| compound | space group | theory | intensity reflection coefficient at 450 nm [%] | intensity reflection coefficient at 550 nm [%] | intensity reflection coefficient at 633 nm [%] | intensity reflection coefficient at 650 nm [%] |
|---|---|---|---|---|---|---|
| AlCa2Ni4Si3 | P-4m2 | r2SCAN | 52 | 53 | 58 | 59 |
| AgCaGeNi | P4/nmm | r2SCAN | 46 | 55 | 59 | 59 |
| CuGa2LaRh | P4/nmm | r2SCAN | 54 | 56 | 61 | 62 |
| Al2Ca3Ni7 | R-3m | r2SCAN | 48 | 58 | 64 | 65 |
| AuCa4Sn3 | Pmm2 | r2SCAN | 38 | 45 | 45 | 45 |
| TiFe3Co4 | Pmmm | r2SCAN | 57 | 56 | 56 | 56 |
| CaSiSr | P-62m | r2SCAN | 46 | 49 | 51 | 51 |
| LaPd4As2 | P42/mnm | r2SCAN | 47 | 50 | 55 | 56 |
| SrPt3Zn2 | P6/mmm | r2SCAN | 62 | 58 | 54 | 54 |
| InN2Ti4Zn | P-6m2 | r2SCAN | 50 | 53 | 49 | 49 |
| CdGaRh2 | P4/mmm | r2SCAN | 52 | 53 | 54 | 54 |
| Al2AuCoIr2Ti2 | P-4m2 | r2SCAN | 48 | 43 | 46 | 47 |
| InLa2Rh3 | R-3m | r2SCAN | 53 | 51 | 57 | 57 |
| N8Zr7 | P-1 | r2SCAN | 15 | 35 | 63 | 66 |
| YWN2 | Pnma | r2SCAN | 36 | 33 | 34 | 35 |
| PdPt2Sr6 | P-31m | r2SCAN | 33 | 53 | 59 | 59 |